First-principles data

Pd7Mo (Fmmm), Cu(Pd) center (next to 2 Mo and 10 Pd), 1 out of 28; DFT-HSE06; near-Fermi-level density of states (DOS, window half-width ≈ 0.4 eV): 0.608 states/eV per atom
GaAlNP (P-4m2), Sn substituting for Al, 1 in 8; TM (remark: doubtful: it includes the strain energy of another functional's geometry); substitution energy: 1.8 eV